DFT results

r²SCAN+rVV10 predicts that polar orthorhombic (Pca21) Hf0.5Zr0.5O2 with Y on 12.5% of the cation sites and compensating vacancies on 3.12% of the O sites ((001) film at 0% biaxial strain, one quasi-random Hf14Zr14Y4O62 cell) has an average Bader charge of O of -1.36 e.